Calculated properties

Within AFQMC, SrCd<sub>2</sub>O<sub>3</sub> (Immm) is found to have an energy of cohesion of 3.795 eV/atom.

BaSr<sub>3</sub>S<sub>4</sub> (Cmmm) was studied in AFQMC, where its energy of cohesion equals 4.824 eV/atom.

Within AFQMC, CdGa<sub>2</sub>O<sub>4</sub> (P-42m) is found to have an energy of cohesion of 4.345 eV/atom.

InAl<sub>3</sub>As<sub>4</sub> (Pmm2) was studied in AFQMC, where its energy of cohesion equals 3.699 eV/atom.

Within AFQMC, SrO<sub>2</sub> (P4<sub>2</sub>/mnm) is found to have an energy of cohesion of 4.412 eV/atom.

BN (Fmm2) was studied in AFQMC, where its energy of cohesion equals 6.778 eV/atom. Measurements on BN (phase not stated) find a cohesive energy of 309 kcal/mol.

Within AFQMC, Cs<sub>4</sub>SSe (R-3m) is found to have an energy of cohesion of 2.665 eV/atom.

Within AFQMC, MoAuLiO₄ (I-4) is found to have an energy of cohesion of 4.710 eV/atom.

Within AFQMC, TeO<sub>2</sub> (Fdd2) is found to have an energy of cohesion of 3.639 eV/atom. Experiment gives TeO2 (P41212) a cohesive energy of 3.57 eV per atom (heats of formation).

AgBO2 (I-42d) was studied in AFQMC, where its energy of cohesion equals 5.181 eV/atom.

AlP (P4<sub>2</sub>/mnm) was studied in AFQMC, where its energy of cohesion equals 4.236 eV/atom. As measured, AlP (F-43m) has a cohesive energy of 4.26 eV per atom (bulk 3D crystal).

Within AFQMC, SrCaO2 (I41/amd) is found to have an energy of cohesion of 5.341 eV/atom.